{"formula": "Au2Ta12N11", "sg": "R-3m", "xc": "r²SCAN", "formation energy [eV per atom]": -1.2}
{"formula": "tin monosulfide", "sg": "P21/m, No. 11", "xc": "HSE06+D3", "formation energy [eV per atom]": -0.5, "measured": "SnS (Pnma): formation enthalpy -100 kJ/mol, or -0.518 eV/atom (298 K)"}
{"formula": "VMo6Se8", "sg": "P1, No. 1", "xc": "r²SCAN", "formation energy [eV per atom]": -0.6}
{"formula": "Ta2ReAu2", "sg": "I4/mmm, No. 139", "case": "(110) surface", "xc": "r²SCAN+rVV10", "work function [eV]": 4.8}
{"formula": "Na11Sb3S16", "sg": "P1, No. 1", "xc": "r²SCAN", "theoretical band gap [eV]": 2.2}
{"formula": "Sr2SnGe3(PO4)6", "sg": "P-1", "xc": "r²SCANh", "density [g/cm³]": 4.06, "energy above competing phases [meV/atom]": 12}
{"formula": "Y2Zr3CN4", "sg": "R3m", "xc": "r²SCAN", "formation energy [eV per atom]": -1.8}
{"formula": "La2Pt", "sg": "Pnma, No. 62", "xc": "r²SCAN", "volume [Å³ per atom]": 31}
{"formula": "VO2F", "sg": "C2/c", "case": "(10-1) surface", "xc": "r²SCAN+U+rVV10", "surface energy [J/m²]": 0.3}
{"formula": "HfTiGe2SbTe", "sg": "P4/nmm, No. 129", "xc": "r²SCAN+rVV10", "density [g/cm³]": 8.66, "energy above competing phases [meV/atom]": 36, "cohesive energy [eV/atom]": 4.77, "states at Fermi level [per eV per atom]": 0.24}
{"formula": "Y3Sb", "sg": "P42/n, No. 86", "xc": "GGA-PBEsol", "density [g/cm³]": 5.63, "energy above competing phases [meV/atom]": 28, "states at Fermi level [per eV per atom]": 1.41}
{"formula": "LiIn2Al2As3Te2", "sg": "I-4m2, No. 119", "xc": "r²SCAN+rVV10", "shear modulus [GPa]": 22, "Young's modulus [GPa]": 57}